Simulation summary

Crystal, Symmetry, System, Theory, Remark, Result
reaction OH* → H* + O* on NbSi2(10-12), -, -, non-spin-polarized r2SCAN+rVV10//rev-vdW-DF2 in VASP, the same calculation in rev-vdW-DF2 missed its lab check; these minima needn't be the lowest, "activation barrier of the forward step, referenced to the local minimum just before the saddle point 0.929 eV; reverse barrier from the local minimum just after the transition state 0.938 eV"
"isolated CH4 molecule on defect-free, free-standing hexagonal bilayer SiO2", -, in its well within the opening, r2SCAN+rVV10, -, perpendicular distance d of the centre of mass from the sheet's central plane 0.23 Å; net charge of the molecule from Bader analysis -0.01 e; shortest H(molecule)–O(sheet) distance 2.31 Å; shortest H(molecule)–Si(sheet) distance 2.68 Å; longest C-H bond length in the molecule 1.089 Å; pore dilation (average lateral displacement of the closest sheet atoms away from the guest species) 0.04 Å
Al on Ga's site with added F near the interface of amorphous SiO2 on amorphous InGaZnO4 (model 2), -, 6.4 Å into the amorphous InGaZnO4 from interface 1, HSE06 hybrid DFT, one site in one model; the passivant doesn't stay bonded at the defect; not checked against measurements, "E_b(F) at constant q = 0 (vs. free F atom, E_b > 0 means bound) 1.62 eV; fluorine binding energy (positive when bound, relative to the free atom) for E_F at the bottom of the conduction band of amorphous InGaZnO4 3.41 eV"
ruthenium silicide (RuSi), "Pm-3m, #221", Ge incorporated on the Ru sublattice (Ge_Ru), DFT (PBEsol), not checked against measurements, "formation energy above that of the most favorable Ge site, at the Ru-rich extreme where the formation energy of a native defect falls to zero 4.10 eV; formation energy above that of the most favorable Ge site, at the Si-rich extreme where the formation energy of a native defect falls to zero 0.99 eV; formation energy relative to the most stable Ge site, at the midpoint of the chemical potential range 2.55 eV"